Simulation summary

Q: What does r²SCAN on HSE06 geometries give for C_N in beta-Si3N4 (q = 0, S = 1/2, 3-fold coordinated N site with a mean Si–N distance of 1.73 Å, approximate C_3h symmetry)?
A: The total carbon spin population is 0.72 electrons, the total nitrogen spin population is 0.23 electrons and the total silicon spin population is 0.05 electrons.

Q: What does HSE06 give for interstitial C next to interstitial H in C (Fd-3m) (charge 0, spin 1/2, about Cs symmetry)?
A: The total carbon spin population is 1.00 electrons and the total hydrogen spin population is 0.00 electrons.

Q: What does PBEsol on HSE06 geometries give for Cr_Si in 4H-SiC (S = 1/2 defect in 4H, Q = +1, occupying Si_h, ~C1 symmetry)?
A: The total carbon spin population is -0.13 electrons, the total chromium spin population is 1.04 electrons and the total silicon spin population is 0.08 electrons.

Task: estimate the HSE06 result for the C_O-N_O complex in monoclinic HfO2 (charge state +2, total spin 1/2, O sites with CN = 3 (avg. O–Hf 2.08 Å) and CN = 3 (avg. 2.08 Å), point group ≈ C1).
Answer: total carbon spin population 0.41 electrons, total hafnium spin population 0.23 electrons, total nitrogen spin population 0.22 electrons and total oxygen spin population 0.14 electrons

Q: What does PBEsol on HSE06 geometries give for C on Si's site next to a vacancy of Si in zinc-blende SiGe (F-43m) (an ordered alloy, charge -1, spin 1/2, about Cs symmetry) (remark: the ground state is unsure; may be spin-contaminated)?
A: The total carbon spin population is 0.00 electrons, the total germanium spin population is 0.60 electrons and the total silicon spin population is 0.40 electrons.

Q: What does DD-PBE0 on HSE06 geometries give for the C_Si-O_i complex in quartz (SiO2) (No. 154) (spin-1/2 center with charge -1 and roughly C1 symmetry) (remark: this charge is never the stable one)?
A: The total carbon spin population is 0.00 electrons, the total oxygen spin population is 1.02 electrons and the total silicon spin population is -0.02 electrons.

Task: estimate the DD-PBE0 on HSE06 geometries result for C on Si's site next to interstitial C in diamond cubic Si (Fd-3m) (charge 0, spin 1, about D2d symmetry).
Answer: total carbon spin population 1.13 electrons and total silicon spin population 0.86 electrons

Q: What does PBEsol on HSE06 geometries give for the C_O-V_O complex in ordered Hf0.5Zr0.5O2 (No. 7) (polar orthorhombic phase, Hf and Zr in alternate (001) planes, charge +1, spin 1/2, on the O site with 2 Hf and 2 Zr at a mean 2.19 Å and the O site with 2 Hf and 2 Zr at a mean 2.19 Å, about C1 symmetry) (remark: this charge is never the stable one)?
A: The total carbon spin population is 0.63 electrons, the total hafnium spin population is 0.03 electrons, the total oxygen spin population is 0.25 electrons and the total zirconium spin population is 0.09 electrons.